| crystal | space group | method | result |
|---|---|---|---|
| Ba6Pt2AsI3 | C2/m | r²SCAN+rVV10 | saturation magnetic polarisation Js 0.022 T; degree of spin polarisation at the Fermi energy 1 % |
| K4LiPu3O8 | C2/m | r²SCAN+U | saturation magnetic polarisation Js 0.22 T; degree of spin polarisation at the Fermi energy 100 % |
| Cu3MgCo4O12 | Im-3 | r²SCAN+U | saturation magnetic polarisation Js 0.026 T; degree of spin polarisation at the Fermi energy -33 % |
| HfZrCuZn | P4mm | r2SCAN | saturation magnetic polarisation Js 0.14 T; degree of spin polarisation at the Fermi energy -43 % |
| Ba5ZnGa2 | I4/mcm | r2SCAN | saturation magnetic polarisation Js 0.006 T; degree of spin polarisation at the Fermi energy 33 % |
| Ce4Mn4O11 | Pm | r²SCAN+U | saturation magnetic polarisation Js 0.19 T |
| NbNiRu | Amm2 | r2SCAN | saturation magnetic polarisation Js 0.045 T; degree of spin polarisation at the Fermi energy -3 % |
| MnCu5Sn2 | P4/mmm | r2SCAN | saturation magnetic polarisation Js 0.39 T; degree of spin polarisation at the Fermi energy -12 % |
| CeMn2GeN | Cmcm | r2SCAN | saturation magnetic polarisation Js 0.14 T; degree of spin polarisation at the Fermi energy 85 % |
| C32H28Br2CuN4 | P-1 | r²SCAN+rVV10 | saturation magnetic polarisation Js 0.018 T |
| C5H18CeClO10 | P-1 | r²SCAN+rVV10 | saturation magnetic polarisation Js 0.037 T |
| Gd2MnSbO7 | Imma | r²SCAN+U | saturation magnetic polarisation Js 0.93 T |
| Mn3Cr3Nb2O16 | P1 | r²SCAN+U | saturation magnetic polarisation Js 0.74 T |
| Ca2ZnRuO6 | C2/m | r2SCAN | saturation magnetic polarisation Js 0.20 T; degree of spin polarisation at the Fermi energy 100 % |
| Cr2Pt8P | P4/mmm | r2SCAN | saturation magnetic polarisation Js 0.43 T; degree of spin polarisation at the Fermi energy 53 % |
| YMnB | P4/nmm | r²SCAN+rVV10 | saturation magnetic polarisation Js 0.48 T; degree of spin polarisation at the Fermi energy -10 % |
| MnAu8Ga2 | P-1 | r2SCAN | saturation magnetic polarisation Js 0.28 T; degree of spin polarisation at the Fermi energy -6 % |
| ScMgCo | Cmcm | r2SCAN | saturation magnetic polarisation Js 0.16 T; degree of spin polarisation at the Fermi energy 5 % |
| Ba2Sr6RhIr | Fm-3m | r2SCAN | saturation magnetic polarisation Js 0.062 T; degree of spin polarisation at the Fermi energy -50 % |
| Mg14MnZn | Amm2 | r2SCAN | saturation magnetic polarisation Js 0.14 T; degree of spin polarisation at the Fermi energy -14 % |
| Ba2ScInO6 | Fm-3m | r2SCAN | saturation magnetic polarisation Js 0.16 T; degree of spin polarisation at the Fermi energy -100 % |
| Ce(CO3)F | P-62c | r²SCAN+U | saturation magnetic polarisation Js 0.16 T |
| Rb2NaUCl8 | P2/m | r²SCAN+U | saturation magnetic polarisation Js 0.026 T |
| V2CrFe | Fm-3m | r2SCAN | saturation magnetic polarisation Js 0.13 T; degree of spin polarisation at the Fermi energy 14 % |